{"compound": "Hf2Zr3SSe9", "space_group": "Cm", "method": "HSE06+D3(BJ)", "remark": "doubtful: it includes the strain energy of another functional's geometry", "alloy formation enthalpy from the Cm parent compounds Hf₅SSe₉ and Zr₅SSe₉ [meV/atom]": -0.232}